We ran r²SCAN+rVV10 on Cs2PbZnCl6 (Fm-3m, #225) and found that its energy above the ground-state hull is 34 meV/atom, its cohesive energy per atom is 3.26 eV/atom, its theoretical density is 4.25 g/cc and its ΔE_f with SOC is -1.804 eV/atom.

We ran r²SCAN+rVV10 on Fr2SiCl6 (Fm-3m, #225) and found that its energy above the ground-state hull is 0.0 meV/atom, its theoretical density is 4.21 g/cc and its ΔE_f with SOC is -1.852 eV/atom.